{"formula": "MgSnP2", "sg": "I-42d", "xc": "strained cells' levels (r²SCAN, without spin-orbit coupling)", "electron DP constant [eV]": 4.0}